Crystal, Symmetry, Case, Theory, Result, observed
NpS2, "P4/nmm, no. 129", -, DFT (PBEsol), a 3.854 Å; c-axis length 7.425 Å; crystallographic density D_x 9.070 g cm⁻³; average distance from each atom to its closest neighbor 2.751 Å; shortest interatomic distance 2.725 Å, -
BaSr2MgSi2O8, "P-3m1, no. 164", "indium-for-silicon substitution, 1/6 substitution", DFT (r2SCAN), a 5.568 Å; c-axis length 7.084 Å; average distance from the impurity site to the 4 nearest atoms 2.014 Å; change in average atomic volume 3.237 %, -
Mo, -, "substitutional rhodium, 1/32 substitution", DFT (r2SCAN), a 3.147 Å; average distance from the impurity site to the 8 nearest atoms 2.765 Å; change in average atomic volume -0.372 %, -
HfPt5Al, P4/mmm, -, DFT (r2SCAN), a 3.995 Å; c-axis length 7.076 Å, -
L12 TiPd3, -, "niobium-for-titanium substitution, 1/8 substitution", DFT (r2SCAN), a 3.900 Å; average distance from the impurity site to the 12 nearest atoms 2.762 Å; change in average atomic volume 0.536 %, -
TiPt8, I4/mmm, "Au substituting for Pt (next to 11 Pt and 1 Ti), 12.5% Au", DFT (r2SCAN), a 8.397 Å; c-axis length 3.934 Å; average distance from the impurity site to the 12 nearest atoms 2.823 Å; change in average atomic volume 1.675 %, -
Co2AlSi2, "P-3m1, no. 164", "molybdenum-for-cobalt substitution, x_Mo = 16.7%", DFT (r2SCAN), a 3.967 Å; c-axis length 4.692 Å; average distance from the impurity site to the 11 nearest atoms 2.575 Å; change in average atomic volume 6.250 %, -
Y4SnTe4, C2/m, -, DFT (r2SCAN), a 14.63 Å; b 4.380 Å; c-axis length 10.77 Å; lattice parameter β (conventional cell) 120.1 degrees, -
Mg3Nb6O11, "P-3m1, no. 164", -, DFT (PBEsol), a 6.019 Å; c-axis length 7.464 Å, "a = 6.042, c = 7.466 Å (single crystal, single-crystal X-ray diffraction)"
ScInF4, "C2/c, no. 15", -, DFT (r2SCAN), a 13.43 Å; b 5.235 Å; c-axis length 5.735 Å, -
BaPb3S4, P4/mmm, -, hybrid DFT (HSE06), a 4.311 Å; c-axis length 12.14 Å; crystallographic density D_x 6.530 g cm⁻³; average distance from each atom to its closest neighbor 2.973 Å; average distance between S and its 6 nearest neighbours 3.044 Å, -
Sr3Sc2O6, "I4/mmm, no. 139", -, DFT (r2SCAN), a 4.068 Å; c-axis length 20.11 Å, -
ordered InAs0.25Sb0.75, "P3m1, no. 156", -, DFT (r2SCAN), a 4.547 Å; c-axis length 14.98 Å, -
Hg2Mg2S3Te, "P4mm, no. 99", -, DFT (r2SCAN), a 3.781 Å; c-axis length 12.71 Å; crystallographic density D_x 6.155 g cm⁻³; average distance from each atom to its closest neighbor 2.599 Å; average distance between Hg and its 4 nearest neighbours 2.751 Å, -
Ba2YMoO6, "Fm-3m, no. 225", "cobalt-for-yttrium substitution, 1/4 substitution", DFT (r2SCAN), a 8.339 Å; average distance from the impurity site to the 6 nearest atoms 2.225 Å; change in average atomic volume -1.870 %, -
Gd2Si2O7, C2/m, "Sb substituting for Si, 1 in 6", DFT (PBEsol), a 6.991 Å; b 9.192 Å; c-axis length 4.811 Å; average distance from the impurity site to the 4 nearest atoms 1.959 Å; change in average atomic volume 2.526 %, -